Calculated properties

| formula | symmetry | functional | magnetic moment [μ_B/atom] |
|---|---|---|---|
| InMgCuTe3 | Cm, monoclinic | r2SCAN+rVV10 | 0.00 |
| Ba2MgSi2O7 | P-421m | r2SCAN+rVV10 | 0.00 |